DFT results

Task: estimate the r²SCAN result for ordered SrSn0.5Ge0.5 in P2_1/m.
Answer: tin 5s occupation number per atom 1.6, tin 5s band centre (filled states only, Fermi level at zero) -7.47 eV, tin 5p occupation number per atom 3.5, tin 5p band centre (filled states only, Fermi level at zero) -2.24 eV, germanium 4s occupation number per atom 1.6 and germanium 4s band centre (filled states only, Fermi level at zero) -8.41 eV

Q: What does r²SCAN give for LaMg9Al3 in C2/m?
A: The lanthanum 5d occupation number per atom is 3.0, the lanthanum 5d band centre (filled states only, Fermi level at zero) is -1.58 eV, the lanthanum 4f occupation number per atom is 0.1, the lanthanum 4f band centre (filled states only, Fermi level at zero) is -1.02 eV, the aluminum 3p occupation number per atom is 3.3 and the aluminum 3p band centre (filled states only, Fermi level at zero) is -2.82 eV.

Q: What does r²SCAN give for Gd2O2(SeO4) in I-42m?
A: The oxygen 2p occupation number per atom is 4.9 and the centre of gravity of the occupied O 2p states with respect to the top of the valence band is -1.97 eV.

Task: estimate the r²SCAN result for Zr2PdSb3 in P-4m2.
Answer: antimony 5p occupation number per atom 3.5 and antimony 5p band centre (filled states only, Fermi level at zero) -2.73 eV

Task: estimate the r²SCAN result for Ba5H(BO3)3 in C222_1.
Answer: oxygen 2p occupation number per atom 5.2 and centre of gravity of the occupied O 2p states with respect to the top of the valence band -2.33 eV

Q: What does r²SCAN give for Ca2Pd3As2 in C2/m?
A: The palladium 4d occupation number per atom is 9.4, the palladium 4d band centre (filled states only, Fermi level at zero) is -3.10 eV, the arsenic 4s occupation number per atom is 1.7, the arsenic 4s band centre (filled states only, Fermi level at zero) is -11.50 eV, the arsenic 4p occupation number per atom is 4.0 and the arsenic 4p band centre (filled states only, Fermi level at zero) is -3.62 eV.

Task: estimate the r2SCAN+rVV10 result for La4P2SeCl in P2/m.
Answer: selenium 4p occupation number per atom 4.5, selenium 4p band centre (filled states only, Fermi level at zero) -4.24 eV, chlorine 3p occupation number per atom 5.3 and chlorine 3p band centre (filled states only, Fermi level at zero) -6.86 eV

Q: What does r²SCAN give for Hf2PdCu3Al2 in P-4m2?
A: The hafnium 5d occupation number per atom is 3.3, the hafnium 5d band centre (filled states only, Fermi level at zero) is -2.97 eV, the palladium 4d occupation number per atom is 9.2, the palladium 4d band centre (filled states only, Fermi level at zero) is -4.20 eV, the copper 3d occupation number per atom is 9.7 and the copper 3d band centre (filled states only, Fermi level at zero) is -3.82 eV.

Q: What does r2SCAN+rVV10 give for RbK2Tl2Cl5 in Immm?
A: The rubidium 4p occupation number per atom is 6.0, the centre of gravity of the occupied Rb 4p states with respect to the top of the valence band is -9.50 eV, the potassium 3p occupation number per atom is 6.0, the centre of gravity of the occupied K 3p states with respect to the top of the valence band is -12.22 eV, the thallium 6s occupation number per atom is 1.9 and the centre of gravity of the occupied Tl 6s states with respect to the top of the valence band is -3.38 eV.

Task: estimate the r²SCAN result for Yb2O2S in P-3m1.
Answer: sulfur 3p occupation number per atom 4.7 and centre of gravity of the occupied S 3p states with respect to the top of the valence band -1.90 eV

Q: What does r²SCAN give for LiYb2F7 in Cmm2?
A: The ytterbium 5d occupation number per atom is 0.9, the centre of gravity of the occupied Yb 5d states with respect to the top of the valence band is -3.86 eV, the ytterbium 4f occupation number per atom is 13, the centre of gravity of the occupied Yb 4f states with respect to the top of the valence band is -1.19 eV, the fluorine 2p occupation number per atom is 5.6 and the centre of gravity of the occupied F 2p states with respect to the top of the valence band is -3.21 eV.

Q: What does r²SCAN give for BaMnAl4 in Pmma?
A: The barium 5p occupation number per atom is 5.9, the barium 5p band centre (filled states only, Fermi level at zero) is -13.77 eV, the manganese 3d occupation number per atom is 5.9, the manganese 3d band centre (filled states only, Fermi level at zero) is -2.58 eV, the aluminum 3p occupation number per atom is 2.4 and the aluminum 3p band centre (filled states only, Fermi level at zero) is -3.12 eV.